B2GP-PLYP-D3(BJ)//ωB97X-D3(BJ) predicts that the gas-phase dissociative electron attachment e⁻ + MoO2MeCl → MoO2Me + Cl⁻ (remark: not checked against measurements) has a minimum energy thermochemically required for the reaction at 0 K of 1.14 eV.

ωB97M-V//ωB97X-D3(BJ) predicts that the gas-phase ion-pair formation e⁻ + ScOCl → ScCl⁺ + O⁻ + e⁻ (remark: not checked against measurements; unsure, as CCSD(T) disagrees) has a minimum energy thermochemically required for the reaction at 0 K of 11.90 eV.

B2GP-PLYP-D3(BJ)//ωB97X-D3(BJ) gives the gas-phase dissociative ionization e⁻ + CHFCl2 → CHFCl + Cl⁺ + 2 e⁻ (remark: this method's mean absolute error is over its lab check's limit) a minimum energy thermochemically required for the reaction at 0 K of 16.20 eV.

ωB97M-V//ωB97X-D3(BJ) gives the gas-phase ion-pair formation e⁻ + YI → Y⁺ + I⁻ + e⁻ (remark: not checked against measurements; a ground state's spin is unsure; spin-contaminated) a minimum energy thermochemically required for the reaction at 0 K of 6.79 eV.